Computed values

compound & system & method & remark & result \\
\hline
near-interface V_N–F defect in the Al2SiO5/GaN(0001) stack & 0.8 Å into the GaN from interface 2, the N face, (000-1), of GaN against Al2SiO5 & r2SCAN & one site in one model; includes a wider rearrangement of the stack; its depth differs with its charge; the same calculation in HSE06 missed its lab check & +2/0 trap level above the GaN valence band edge 2.01 eV \\
near-interfacial nitrogen vacancy in the Si3N4/GaN(1-100) system & 3.4 Å into the GaN from interface 2, at a site bonded to 4 Ga & TASK & one site in one model; the same calculation in HSE06 missed its lab check & +1/0 trap level above the GaN valence band edge 2.41 eV; 0/-1 trap level above the GaN valence band edge 2.52 eV \\
single nitrogen vacancy near the interface of fully strained Al0.5Ga0.5N on (0001)-oriented GaN & 3.5 Å into the Al0.5Ga0.5N from interface 1, the Ga face, (0001), of GaN against Al0.5Ga0.5N, at a site bonded to 2 Al + 2 Ga & r2SCAN & one site in one model; the same calculation in HSE06 missed its lab check & +3/+1 trap level above the GaN valence band edge 0.08 eV \\
near-interface V_N, SiO2 on the polar faces of GaN & 3.2 Å into the GaN from interface 2, the N face, (000-1), of GaN against SiO2, at a site bonded to 4 Ga & r2SCAN & one site in one model; not converged with the cell's size; the same calculation in HSE06 missed its lab check & +3/+1 trap level above the GaN valence band edge 0.30 eV \\
H interstitial defect near the HfO2–GaN(0001) interface & 1.2 Å into the GaN from interface 1, the Ga face, (0001), of GaN against HfO2, bonded to 1 N at charge +1, bonded to 1 Ga + 1 Hf at charge -1 & HSE06 & one site in one model; a metastable level; includes a wider rearrangement of the stack; the H stays a proton, with its electrons on the stack's own atoms; this method missed its lab check & +1/0 trap level above the GaN valence band edge 2.78 eV; CTL (+1/0) depth below the GaN CBM 0.43 eV; Fermi level above the amorphous HfO2 VBM at which charge states +1 and 0 have equal formation energy 3.84 eV; (+1/0) charge transition level below the CBM of amorphous HfO2 1.72 eV \\
Si on Ga's site with added H near the interface of Al2O3 on GaN(0001) & 6.1 Å into the GaN from interface 1, the Ga face, (0001), of GaN against Al2O3 & TASK & one site in one model; a metastable level in HSE06; the passivant doesn't stay bonded at the defect; the same calculation in HSE06 missed its lab check & +1/0 trap level above the GaN valence band edge 0.81 eV \\
gallium vacancy near the heterointerface of pseudomorphic Al0.25Ga0.75N grown on GaN(0001) & 6.1 Å into the Al0.25Ga0.75N from interface 2, the N face, (000-1), of GaN against Al0.25Ga0.75N, at a site bonded to 4 N & HISS & one site in one model; the defect moves or rebonds away from this site; includes a wider rearrangement of the stack; not converged with the cell's size; the same calculation in HSE06 missed its lab check & +4/+3 trap level above the GaN valence band edge 0.41 eV; +3/0 trap level above the GaN valence band edge 0.96 eV \\